vacuum-separated Hf0.5Zr0.5O2 (-101) slab containing 8 cation layers and constructed from the monoclinic structure (space group P21/c), Hf and Zr in alternate planes, with 2 × (O replaced by 2 F) on each face per 35 Å² cell by r²SCAN+rVV10 (remark: not checked against measurements) => surface stress along the cell's 5.21 Å edge (positive if tensile) -0.95 N/m, surface stress perpendicular to the cell's 5.21 Å edge (positive if tensile) -1.03 N/m, magnitude of the shear surface stress along the cell's 5.21 Å edge 0.00 N/m